Calculated properties

With PBEsol, we obtain for tetragonal Ca1 F4 Fe1 (I4/mcm) (under biaxial strain of -1.2% in the (001) plane) a maximum local spin moment of 3.645 μ_B, an energy difference ΔE with respect to the unstrained lattice of 2.171 meV per atom and an average in-plane stress (σ$_{xx}$ + σ$_{yy}$)/2 (tensile > 0) of -1.769 GPa.